When Sr on Hf's site next to Ti on Hf's site in monoclinic HfO2 [P21/c] (charge -1, spin 1/2, about C1 symmetry, nucleus: Hf with 7 O at 2.04 to 2.21 Å, 2.16 Å from the atom with the most spin) is calculated with HSE06 (remark: this charge is never the stable one; the isotropic part lacks core polarization), the isotropic hyperfine coupling constant of ¹⁷⁷Hf is -11.0 MHz and the ¹⁷⁷Hf dipolar HFC A_dip (A∥ = A_iso + 2A_dip) is -0.58 MHz.
We ran PBEsol on HSE06 geometries on F substituting for O complexed with La substituting for Zr in ordered Hf0.5Zr0.5O2 [Pc] (polar orthorhombic phase, Hf and Zr in alternate (001) planes, charge -1, spin 1/2, on the O site with 1 Hf and 2 Zr at a mean 2.11 Å, about C1 symmetry, nucleus: Hf with 7 O at 2.04 to 2.25 Å, 3.48 Å from the atom with the most spin) (remark: hardly checked against measurements for such a metal; this charge is never the stable one; the isotropic part lacks core polarization) and found that its isotropic hyperfine coupling constant of ¹⁷⁷Hf is 9.80 MHz and its ¹⁷⁷Hf dipolar HFC A_dip (A∥ = A_iso + 2A_dip) is -0.43 MHz.